Computed values

crystal	case	theory	remark	result
4H-silicon carbide	C–Al defect pair (C_{i}–Al_{Si}), 4H polytype, charge 0, spin 1/2, on the quasi-cubic site of Si, about Cs symmetry, nucleus: Si with 5 C at 1.84 to 1.98 Å, 1.98 Å from the atom with the most spin	PBEsol on HSE06 geometries	-	net spin on the atom (in its Voronoi cell) 0.051 electrons
zero-bias MIM junction of FE HfO2(001) (Pca2_1) with Ru(0001) on both sides	8 cation planes thick, hcp Ru strained to fit the film, abrupt single-domain model, polarization counted from cubic fluorite, at the interface that the polarization points away from	r²SCAN+rVV10	not checked against measurements; the electrode is strained by up to 6.4%	distance from the film's outermost cations to the electrode's first plane 3.03 Å; buckling of the electrode's first plane 0.16 Å; Bader charge of the nearer half of the electrode 1.95 e/nm²; mean Bader charge of the film's outermost O -1.20 e; greatest height of the film's O beyond its outermost cations 1.31 Å